Calculated properties

| crystal | symmetry | functional | remark | result |
|---|---|---|---|---|
| Co4Pd5 | I4/mmm, tetragonal | DFT (LDA) | - | total magnetic moment per atom 0.99 μB/atom |
| Na2CuAg3Cl6 | C2, monoclinic | optB88-vdW | - | theoretical electronic band gap 0.94 eV |
| H2AlBr5 | P1 | PET-OMat-S+D3(BJ) (machine-learned potential) | - | mean atomic volume 27.4 Å3/atom |
| Sc2ZrTiCu8 | I4/mmm, tetragonal | DFT-PBEsol | - | near-Fermi-level density of states (DOS, window half-width ≈ 0.4 eV) 0.435 states/eV per atom; spin polarization near E_F 5.18 %; Voigt–Reuss–Hill shear modulus 50.55 GPa; Young's modulus E in the Hill approximation 134.4 GPa; second-order elastic constant C11 254.2 GPa; second-order elastic constant C12 32.93 GPa |
| Sr2MgGa7 | C222, orthorhombic | DFT-PBEsol | - | bulk modulus B 53 GPa |
| AgAsN2 | I-42d, tetragonal | DFT (LDA) | - | theoretical electronic band gap 0.47 eV |
| MgPdNiIn | F-43m, cubic | LAK | - | near-Fermi-level density of states (DOS, window half-width ≈ 0.2 eV) 0.512 states/eV per atom; mean carrier speed at the Fermi energy 6.976 10⁵ m/s |
| Sr2BeAs2 | Cmc21 | DFT-HSE06 | doubtful | theoretical electronic band gap 0.22 eV |